First-principles data

Calculations on the reaction Ru(tmm)(CO)3 → Ru(tmm)(CO)2* + CO* (Ru(tmm)(CO)3 = tricarbonyl(trimethylenemethane)ruthenium) at a full inhibitor layer of 1-octanethiol (bound by OctSH → C8H17S* + ½ H2; 5.6 per nm²), less one molecule per cell, on clean (100) surface of TiN (1.78 nm² cell) with rev-vdW-DF2//r2SCAN+rVV10 (remark: not checked against measurements; a higher saddle may lie on the way; from a constrained structure, not a true saddle; its electronic state is in doubt; the reference layer relaxed to a lower form) yield a reaction barrier from the adsorbed state of 2.81 eV.
Calculations on the reaction Ru(EtCp)2 → Ru(EtCp)* + EtCp* (opening one of the surface's Si-N bonds; Ru(EtCp)2 = bis(ethylcyclopentadienyl)ruthenium) on amorphous Si$_{3}$N$_{4}$ bearing 4.3 fluorine atoms and 4.3 NH groups per square nanometer (1.16 nm² cell) with r2SCAN+rVV10 (remark: this method missed its lab check on barriers; crowded by its periodic images; its edge-sharing tetrahedra may be unusually reactive; one patch of a glass that a learned potential made; the slab has a lower form) yield a reaction barrier from the adsorbed state of 2.97 eV.
Calculations on the reaction Hf(MeCp)2Me(OMe) → Hf(MeCp)2(OMe)* + Me* (Hf(MeCp)2Me(OMe) = methoxo(methyl)bis(methylcyclopentadienyl)hafnium) on clean (110) surface of NiAl (0.92 nm² cell) with optB88-vdW//r2SCAN+rVV10 (remark: r2SCAN+rVV10 missed its lab check on barriers) yield a reaction barrier from the adsorbed state of 1.42 eV and a TS energy relative to separated reactants of 0.14 eV.
Calculations on the reaction O-H* + Ru(acac)3 → O-Ru(acac)2* + Hacac (Ru(acac)3 = tris(acetylacetonato)ruthenium) on amorphous HfO$_{2}$ with 6.7 OH/nm² (2.39 nm² cell) with r2SCAN+rVV10 (remark: this method missed its lab check on barriers; one patch of a glass that a learned potential made) yield a reaction barrier from the adsorbed state of 1.30 eV and a TS energy relative to separated reactants of -0.26 eV.
With r2SCAN+rVV10, we obtain for the reaction C5H7O2* + H2 → Hacac + H* at a full inhibitor layer of acetylacetone (enol) (bound by Hacac + OH* → C5H7O2* + H2O; 2.5 per nm²) on disordered RuO$_{2}$/Ru(0001) with 3.8 OH nm⁻², a stand-in for ruthenium's native oxide (1.57 nm² cell) (remark: this method missed its lab check on layers' densities and losses; one patch of a glass that a learned potential made) a reaction barrier from the adsorbed state of 1.40 eV, a TS energy relative to separated reactants of 1.30 eV, a reaction energy from the separated reactants to the adsorbed products of 0.30 eV, a ΔE$_{r}$ for non-interacting reactants going to non-interacting products of 2.04 eV, a ΔE$_{rxn}$ (separated reactants → separated products, surface annealed) of 1.35 eV and a desorption energy of the gaseous by-product of 1.74 eV.
With r2SCAN+rVV10, we obtain for the reaction Mo(CO)6 → Mo(CO)5* + CO on rutile SnO$_{2}$(110) bearing 4.7 on-top (terminal) OH and 4.7 bridging OH per square nanometre (1.29 nm² cell) (remark: this method missed its lab check on barriers; sensitive to the slab's thickness) a reaction barrier from the adsorbed state of 1.24 eV and a TS energy relative to separated reactants of 0.79 eV.
With ωB97M-V//r2SCAN+rVV10, we obtain for the reaction O-H* + Ru(cymene)(chd) → O-Ru(chd)(cymene·H)* (Ru(cymene)(chd) = (1,3-cyclohexadiene)(p-cymene)ruthenium) on amorphous Ta$_{2}$O$_{5}$ with 4.7 OH/nm² (1.27 nm² cell) (remark: r2SCAN+rVV10 missed its lab check on barriers; a lower path may exist; one patch of a glass that a learned potential made; the slab has a lower form) a reaction barrier from the adsorbed state of 1.79 eV and a TS energy relative to separated reactants of 0.16 eV.
With ωB97M-V//r2SCAN+rVV10, we obtain for the reaction C7H5O2* + H* → PhCOOH at a full inhibitor layer of benzoic acid (bound by PhCOOH + OH* → C7H5O2* + H2O; 3.4 per nm²) on amorphous SiO2 with 4.1 OH per nm² (1.45 nm² cell) (remark: r2SCAN+rVV10 missed its lab check on layers' densities and losses; an unconfirmed saddle; one patch of a glass that a learned potential made; the slab has a lower form) an E$_{a}$ of 0.82 eV and a largest local barrier along the path, from an on-path minimum of 0.91 eV.
Calculations on the reaction MoCl5 → MoCl4* + Cl* at a full inhibitor layer of pyridine (bound by pyridine → C5H4N* + ½ H2; 5.2 per nm²) on bare cubic TaN(100), distorted (1.54 nm² cell) with r2SCAN+rVV10 (remark: not checked against measurements; from a constrained structure, not a true saddle; its electronic state is in doubt; the adsorbed precursor is ionized, so this holds only at about one per cell; the ideal slab's distortion is peculiar to this cell; the reference layer relaxed to a lower form) yield a reaction barrier from the adsorbed state of 1.23 eV.
With r2SCAN+rVV10, we obtain for the reaction Cu(dmap)2 → Cu(dmap)* + dmap* (Cu(dmap)2 = bis(1-dimethylamino-2-propoxo)copper) on Cu (111), bare (1.48 nm² cell) (remark: this method missed its lab check on barriers; a higher saddle may lie on the way; a lower, reacted state exists) a reaction barrier from the adsorbed state of 0.47 eV.
With r2SCAN+rVV10, we obtain for the reaction Mo(PhEt)2 → Mo(PhEt)* + PhEt (Mo(PhEt)2 = bis(ethylbenzene)molybdenum) on fluorine-functionalized amorphous Al$_{2}$O$_{3}$ at a coverage of 7.2 F/nm² (2.22 nm² cell) (remark: this method missed its lab check on barriers; a higher saddle may lie on the way; a lower path may exist; one patch of a glass that a learned potential made; the saddle covers only part of the step; the slab has a lower form) a reaction barrier from the adsorbed state of 2.33 eV.
With HSE06-D3(BJ)//r2SCAN+rVV10, we obtain for the reaction Si-H* + Hf(OtBu)4 → Si-OtBu* + HfH(OtBu)3 (Hf(OtBu)4 = tetrakis(tert-butoxo)hafnium) on H/4H-SiC(0001) (one H on every first-layer Si) (1.56 nm² cell) (remark: r2SCAN+rVV10 missed its lab check on barriers; a lower path may exist; on the hexagonally stacked one of this polytype's two terraces) a reaction barrier from the adsorbed state of 2.91 eV and a TS energy relative to separated reactants of 2.00 eV.